First-principles data

Within RPBE//r2SCAN+rVV10, the reaction Al(NMe3)2* + 3 F* → AlF3(NMe3)2(g) at the added Al atom (originally bonded to 5 F) on α-AlF$_{3}$(01$\bar{1}$2) decorated with a single added AlF$_{3}$ unit (1.92 nm^2 surface supercell) (remark: not checked against measurements; a state may be metastable) is found to have an E$_{des}$ of the etch product of 0.41 eV.

Within B2GP-PLYP-D3(BJ)//ωB97X-D3(BJ), gaseous SiF4(thf) (name: tetrafluoro(tetrahydrofuran)silicon) (remark: not checked against measurements; the ion is at best metastable; a dipole-bound anion wouldn't show in this basis) is found to have an adiabatic electron affinity for forming the anion as weakly bound fragments of -0.33 eV.

Within r2SCAN meta-GGA, an H atom (neighbours Zn at 1.64 Å (which has 3 O), Zn at 1.73 Å (3 O); nearest O at 2.76 and 2.88 Å) at an O vacancy holding one H (charge 0; as H on metal; the missing O was bonded to 1 In and 2 Zn; nearest metals Zn at 1.8 Å, Zn at 1.8 Å, In at 2.6 Å, Ga at 3.3 Å and Ga at 3.7 Å) in amorphous In-Ga-Zn-O (In:Ga:Zn = 1:2:1) (remark: a learned potential made the glass; this form is never the stable one in HSE06) is found to have a l = 0 component of the spin population in the atom's PAW augmentation sphere of 0.010 electrons.

Within r2SCAN meta-GGA, an O vacancy (charge +1; the missing O was bonded to 1 In, 1 Ga and 2 Zn; nearest metals Ga at 1.8 Å, In at 2.3 Å, Zn at 2.3 Å, Zn at 2.5 Å and Zn at 3.4 Å) in amorphous In-Ga-Zn-O (In:Ga:Zn = 4:1:1) (remark: not checked against measurements; a learned potential made the glass; it may ionize in a larger cell; this form is never the stable one in HSE06) is found to have a standard deviation of the full EPR spectrum due to In, Ga and H hyperfine splittings of 69.5 mT, a second-moment width √M$_{2}$ of the full In, Ga and H ESR hyperfine envelope omitting the nucleus with the largest share of M$_{2}$ of 31.8 mT and a normalized participation ratio of the spin density (~170-atom cell) of 0.045.

An O atom (bonded to 4 In at 2.11 to 2.21 Å) in underdense amorphous InGaZnO$_{4}$ of density 5.53 g/cm³ (undefected host, quenched structure no. 6) was studied in r2SCAN meta-GGA (remark: such values missed their lab check; a learned potential made the glass), where its oxygen-17 quadrupolar coupling C_Q equals 1.13 MHz and its quadrupole asymmetry parameter η equals 0.60.

Within HSE06 hybrid DFT, C$_\text{i}$ in baddeleyite-type HfO$_{2}$ (charge +1, spin 1/2, about C1 symmetry, nucleus: Hf with 7 O at 2.07 to 2.22 Å and 1 C at 2.39 Å, 2.39 Å from the atom with the most spin) (remark: the isotropic part lacks core polarization) is found to have an isotropic component of the ¹⁷⁷Hf hyperfine tensor of -21.4 MHz and a ¹⁷⁷Hf dipolar HFC A$_{dip}$ (A∥ = A$_{iso}$ + 2A_dip) of 3.79 MHz.

ruthenium thermal ALD on Ru(0001), metal precursor [RuCl2(CO)3]2, second reactant HI, third reactant H2 (doses: 10 Pa for 2 s then 100 Pa for 10 s then 100 Pa for 10 s, with 5 s purges) was studied in a mean-field microkinetic model on r2SCAN+rVV10//rev-vdW-DF2 (worse than guessing on published processes) (remark: this model missed its lab check; the model has no sink for the precursor's carbon, so any that stays limits growth; self-limited growth), where its net Ru atom uptake per ALD cycle at 100 °C equals 0.81 atoms/nm², its net Ru atom uptake per ALD cycle at 200 °C equals 1.5 atoms/nm² and its net Ru atom uptake per ALD cycle at 300 °C equals 2.2 atoms/nm².

Within B3LYP-D4/C-PCM, the first intermediate in the aqueous cleavage of the Si-N bond of Si(NH2)2(OH)-N(SiH3)2 (a cluster model of silicon nitride) by acid hydrolysis with H3O⁺ (3 further explicit waters, etchant at 1 mol/L, associative path; at this point: adduct) is found to have a Si–N distance to the leaving group of 1.747 angstrom.

Within optB88-vdW//rev-vdW-DF2, the reaction Rh(acac)3* → Rh(CH3C(O)CC(CH3)O)(acac)2* + H* on Al/Rh-terminated RhAl(110) (acac: acetylacetonate) (remark: the same calculation in rev-vdW-DF2 missed its lab check) is found to have a transition-state energy relative to the adsorbed reactant of 0.89 eV and an apparent activation barrier, referenced to the gas-phase reactant of -0.38 eV.

gaseous TiCpH (name: (cyclopentadienyl)hydridotitanium) was studied in PBE0-D3(BJ)//ωB97X-D3(BJ) (remark: not checked against measurements), where its vertical ionization potential equals 6.63 eV, its adiabatic IE equals 6.57 eV and its vertical electron affinity equals 0.29 eV.

aqueous [Ni(C3H5O3)(H2O)4]⁺ (octahedral, triplet, ligand bound by 1 alcohol OH and 1 carboxyl O, protonated at coordinated alcohol O; ligand, in any protonation state: L-lactate) was studied in B3LYP-D4/C-PCM with 12 explicit outer waters, where its average Ni–O bond distance for coordinated carboxy groups equals 2.022 angstrom, its mean bond length from Ni to the ligand's alcohol OH equals 2.076 Å, its ⟨r(Ni–OH2)⟩ equals 2.108 angstrom, its no. of H-bonds donated to outer H₂O equals 9 and its H-bond count with outer waters (solute as acceptor) equals 6.

Within r2SCAN-D4//ωB97X-D3(BJ), the gas-phase ion-pair formation e⁻ + HfCp → Hf⁺ + Cp⁻ + e⁻ (remark: not checked against measurements; an atom's spin-orbit lowering may be too small) is found to have a 0 K thermochemical threshold energy of 9.11 eV.

the reaction of [Ni(H$_{2}$O)$_{6}$]²⁺ with CH$_{2}$N$_{5}$⁻ in water to give [Ni(CH$_{2}$N$_{5}$)(H$_{2}$O)$_{5}$]⁺ and H$_{2}$O (ligand, in any protonation state: 5-aminotetrazolate) was studied in ωB97M-V/C-PCM//B3LYP-D4 with no outer waters (remark: the same calculation in ωB97M-V/SMD missed its lab check), where its log10 of the complex formation constant at 25 °C equals 9.4.

Within rev-vdW-DF2, SiCl2N(CH3)2 adsorbed on Si-terminated ZrSi2(021) (axes c < a < b) (remark: this method missed its lab check) is found to have a ΔE$_{f}$ (references: CH$_{4}$(g), NH$_{3}$(g), SiH$_{4}$(g), HCl(g), H$_{2}$(g)) of -1.51 eV.

The reaction MoF6 → MoF5* + F* at a full inhibitor layer of ethanol (bound by EtOH + OH* → C2H5O* + H2O; 3.4 per nm²), less one molecule per cell, on OH-terminated amorphous SiO$_{2}$ (4.1 OH nm⁻²) (lateral cell area 1.45 nm², under 10 Pa of gas) was studied in transition-state theory on HSE06-D3(BJ)//r2SCAN+rVV10 (remark: not checked against measurements; one patch of a glass that a learned potential made; the slab has a lower form; with estimated vibrations), where its log10(k/s⁻¹) from the adsorbed state at 400 °C equals 3.2.

Y–O bond cleavage in YF$_{2}$(H$_{2}$O)-OY(OH)$_{2}$(H$_{2}$O) (a cluster model of Y$_{2}$O$_{3}$) by H$_{2}$O$_{2}$ in aqueous solution with the reagent's O–O bond left intact (microsolvated by 3 extra waters, 1 mol/L etchant, metal binds the entering ligand first) was studied in ωB97M-V/SMD//B3LYP-D4 (remark: this method missed its lab check; the metal has fewer neighbors than in many solids, so may react far more easily than its film; the metal may hold too few waters; ωB97M-V's barriers on metals are below measured ones; forms with a further bridge, which can be much lower, were left out), where its ΔG‡ at 25 °C (maximum rise in G from the reactants or any prior minimum) equals 43.2 kJ mol⁻¹ and its base-10 logarithm of the per-bond Eyring rate in s⁻¹ at 25 °C and an etchant concentration of 1 mol L⁻¹ equals 5.2.

gaseous SiCl2(PH3) (name: dichloro(phosphine)silicon) was studied in ωB97M-V//ωB97X-D3(BJ), where its Si 3p contribution to the orbital occupied by the extra electron in the fragmented anion equals 78 %, its Cl 3p contribution to the orbital occupied by the extra electron in the fragmented anion equals 12 % and its root-mean-square radius of the orbital occupied by the excess electron in the dissociated anion equals 2.1 angstrom.

CH$_{3}$CH(CH$_{3}$)O(a) → CH$_{3}$C(CH$_{3}$)O(a) + H(a) on the Cu(111) facet was studied in RPBE//rev-vdW-DF2 (remark: not checked against measurements), where its reaction energy for separately adsorbed reactants and products equals 0.22 eV.

Within r2SCAN meta-GGA, one additional F atom incorporated in an amorphous W$_{2}$N matrix (averaged over supercells, most stable site in each) (remark: a most stable site has a host atom moved to another place, and a lower one may have been missed; a learned potential made the glass) is found to have a distance from F to the nearest host atom of 2.17 Å and a coordination number of F of 5.

gaseous Ti(OiPr)2⁻ (anion of: diisopropoxotitanium) was studied in ωB97M-V//ωB97X-D3(BJ), where its spin degeneracy of the electronic ground state equals 2.

gaseous Rh(NMe2) (name: (dimethylamido)rhodium) was studied in binary-encounter-Bethe (BEB) theory on Hartree-Fock orbitals with an ωB97M-V threshold (remark: not checked against measurements; Hartree-Fock's electronic state may differ from DFT's), where its electron collisional ionisation rate coefficient in a Maxwellian plasma with kT_e = 2 eV equals 9.5e-16 m³/s, its electron collisional ionisation rate coefficient in a Maxwellian plasma with kT_e = 3 eV equals 5.2e-15 m³/s, its electron collisional ionisation rate coefficient in a Maxwellian plasma with kT_e = 5 eV equals 2.6e-14 m³/s and its electron collisional ionisation rate coefficient in a Maxwellian plasma with kT_e = 10 eV equals 1.1e-13 m³/s.

Within TASK on r2SCAN geometries, Bi-substituted 3C-SiC (F-43m) at a doping level of 1.8×10²¹ atoms/cm³ (3.7% of C lattice positions) (regularly spaced neutral dopants, constrained to the pristine r2SCAN cell, no SO coupling) (remark: not checked against measurements) is found to have a ΔE$_{CBM}$ (doped minus undoped, host cores aligned) of -0.291 eV, an unfolded spectral weight of the conduction band minimum of 90 % and a proportion of the CBM wavefunction residing on Bi of 4.5 %.

The band of the twist of SiH2 bonded to Cl and Si (one mode per cell) at the reacting site after the step SiH2Cl2(g) → SiH2Cl* + Cl* (at an adatom and the nearest rest atom (bare Si and bare Si)) on clean Si(111)-2×2 with adatoms (1.5 nm² cell) was studied in r2SCAN+rVV10 (remark: the product may have lower forms), where its harmonic vibrational wavenumber ν̃ equals 686 cm-1 and its vibrational wavenumber in the harmonic approximation with hydrogen exchanged for deuterium equals 493 cm-1.

ZrO$_{2}$:Ce (Pca2₁, Ce on 6.25% of cation sites) ((001) epitaxial film, -3% biaxial strain, alloy modeled by one Zr$_{30}$Ce$_{2}$O$_{64}$ SQS) was studied in r2SCAN+rVV10, where its average AIM (Bader) charge of Ce equals 2.40 e, its average AIM (Bader) charge of Zr equals 2.68 e and its average AIM (Bader) charge of O equals -1.33 e.